1. Sn4Si4C5Ge3 (Pm, No. 6), biaxial ε∥ = -2.25%, (100) plane: DFT-PBEsol density of states within about 0.4 eV of the Fermi level 0.163 states/eV per atom, mean in-plane stress, positive in tension -5.412 GPa